Compound & Space group & System & Theory & Remark & Isotropic hyperfine parameter a for zirconium-91 [MHz] \\
\hline
monoclinic ZrO2 & P21/c & La on Zr's site next to interstitial H, charge -1, spin 1/2, about C1 symmetry, nucleus: Zr with 7 O at 2.06 to 2.28 Å, 3.58 Å from the atom with the most spin & HSE06 & hardly checked against measurements for such a metal; this charge is never the stable one; much of the isotropic part may be the PAW potential's error; the isotropic part is numerically unsure by about 3 MHz; the orbital term is left out, and may be large; the isotropic part lacks core polarization & -9.31 \\
bixbyite In$_{2}$O$_{3}$ & Ia$\bar{3}$ & nearest-neighbor $\mathrm{Zr_{In}}$–$\mathrm{F_{i}}$ pair, charge +1, spin 1/2, on the In site with 6 O at a mean 2.19 Å, about C1 symmetry, nucleus: Zr with 6 O at 2.08 to 2.19 Å and 1 F at 2.09 Å, part of the defect, 2.14 Å from the atom with the most spin & r2SCAN on HSE06 geometries & a lower, rearranged state exists; the isotropic part is numerically unsure by about 3 MHz; the isotropic part lacks core polarization; in a test radical the isotropic part was over 25% off the all-electron value & 8.36 \\
HfZrO4 & Pc & F on O's site next to Ti on Hf's site, polar orthorhombic phase, Hf and Zr in alternate (001) planes, charge -1, spin 1, on the O site with 2 Hf and 1 Zr at a mean 2.11 Å, about C1 symmetry, nucleus: Zr with 7 O at 2.05 to 2.26 Å, 3.89 Å from the atom with the most spin & PBEsol on HSE06 geometries & hardly checked against measurements for such a metal; the isotropic part is numerically unsure by about 3 MHz; the isotropic part lacks core polarization & -1.25 \\
wurtzite AlN & P63mc & Zn on Al's site next to Zr on Al's site, charge -1, spin 1/2, about Cs symmetry, nucleus: Zr with 5 N at 1.99 to 2.70 Å, part of the defect and with the most spin & r2SCAN on HSE06 geometries & hardly checked against measurements for such a metal; much of the isotropic part may be the PAW potential's error; the isotropic part is numerically unsure by about 3 MHz; the orbital term is left out, and may be large; the isotropic part lacks core polarization; in a test radical the isotropic part was over 25% off the all-electron value & 86.0 \\
monoclinic HfO2 & P21/c & La on Hf's site next to Zr on Hf's site, charge +1, spin 1, about C1 symmetry, nucleus: Zr with 7 O at 2.05 to 2.20 Å, part of the defect, 2.05 Å from the atom with the most spin & PBEsol on HSE06 geometries & the isotropic part is numerically unsure by about 3 MHz; the isotropic part lacks core polarization & 5.15 \\